Simulation summary

Crystal & Symmetry & Method & Result \\
\hline
KPuO$_{4}$ & No. 15 & DFT (r2SCAN) & first-neighbor distance r(Pu–O) 1.80 Å; first-neighbor distance r(K–O) 2.68 Å \\
Ba₂ErCu₃O₆ & P4/mmm & r2SCAN+U & first-neighbor distance r(Cu–O) 1.81 Å; first-neighbor distance r(Er–O) 2.38 Å; first-neighbor distance r(Ba–O) 2.76 Å \\